Calculated properties

PBEsol run on CoCu2Ga (P4mm) finished: calculated density = 9.158 g/cm3, nearest-neighbor distance averaged over all atoms = 2.431 angstrom, length of lattice vector a = 2.924 angstrom, c-axis length = 5.423 angstrom, avg. NN distance at the Ga site (14 neighbors) = 2.639 angstrom
LDA run on tetragonal Ba2TiMnO6 (P4/mmm) (remark: not the ground state) finished: calculated density = 6.599 g/cm3, nearest-neighbor distance averaged over all atoms = 2.093 angstrom, length of lattice vector a = 3.917 angstrom, c-axis length = 7.763 angstrom, avg. NN distance at the Ba site (12 neighbors) = 2.762 angstrom
PBE run on Nb (Fm-3m) finished: calculated density = 8.271 g/cm3, nearest-neighbor distance averaged over all atoms = 2.977 angstrom, length of lattice vector a = 4.210 angstrom, minimum pair distance r_min around Nb sites = 2.977 angstrom; vs measured: Nb (cubic, Im-3m): density = 8.57 g/cm³ (298 K)
r2SCAN+rVV10 run on trigonal TaSi2C3 (P3m1) finished: calculated density = 6.907 g/cm3, nearest-neighbor distance averaged over all atoms = 1.853 angstrom, length of lattice vector a = 2.873 angstrom, c-axis length = 9.187 angstrom, Ta-site bond distance averaged over the first neighbor shell = 2.220 angstrom
r²SCAN run on MoCu5 (R-3c) finished: calculated density = 9.274 g/cm3, nearest-neighbor distance averaged over all atoms = 2.553 angstrom, length of lattice vector a = 4.477 angstrom, c-axis length = 25.60 angstrom, avg. NN distance at the Mo site (12 neighbors) = 2.600 angstrom
PBEsol run on Ga2AlN3 (C2/c) finished: calculated density = 6.375 g/cm3, nearest-neighbor distance averaged over all atoms = 2.060 angstrom, length of lattice vector a = 5.108 angstrom, b lattice parameter = 8.837 angstrom, c-axis length = 5.107 angstrom, cell angle beta (conventional cell) = 109.6 °
PBE run on monoclinic In2BAlN4 (Cm) finished: calculated density = 5.628 g/cm3, nearest-neighbor distance averaged over all atoms = 1.815 angstrom, length of lattice vector a = 11.74 angstrom, b lattice parameter = 3.257 angstrom, c-axis length = 5.645 angstrom, cell angle beta (conventional cell) = 117.9 °
PBE run on tetragonal WO3 (P-421m) finished: calculated density = 6.708 g/cm3, nearest-neighbor distance averaged over all atoms = 1.810 angstrom, length of lattice vector a = 7.648 angstrom, c-axis length = 3.925 angstrom, minimum pair distance r_min around W sites = 1.787 angstrom; vs measured: WO3 (P21/c): density = 7.16 g/cm³ (specific gravity)
PBEsol run on hcp Cd finished: calculated density = 8.811 g/cm3, nearest-neighbor distance averaged over all atoms = 2.935 angstrom, length of lattice vector a = 2.935 angstrom, c-axis length = 5.678 angstrom, avg. NN distance at the Cd site (12 neighbors) = 3.121 angstrom; vs measured: density = 8.6 g/cm³ (hexagonal), a = 2.979, c = 5.618 Å (HCP)
PBE run on tetragonal PbZrO3 (P4mm) finished: calculated density = 7.684 g/cm3, nearest-neighbor distance averaged over all atoms = 2.146 angstrom, length of lattice vector a = 4.161 angstrom, c-axis length = 4.324 angstrom, minimum pair distance r_min around Pb sites = 2.570 angstrom; vs measured: PbZrO3 (Pbam): density = 8.3 g/cm³
PBE+D3(BJ) run on monoclinic Ta2N2PI (Pc) finished: calculated density = 7.853 g/cm3, nearest-neighbor distance averaged over all atoms = 2.256 angstrom, length of lattice vector a = 8.900 angstrom, b lattice parameter = 5.173 angstrom, c-axis length = 5.238 angstrom, cell angle beta (conventional cell) = 106.1 °
PBEsol run on hexagonal Ge3As4 (P63/m) finished: calculated density = 4.669 g/cm3, nearest-neighbor distance averaged over all atoms = 2.471 angstrom, length of lattice vector a = 10.27 angstrom, c-axis length = 4.029 angstrom, avg. NN distance at the As site (3 neighbors) = 2.486 angstrom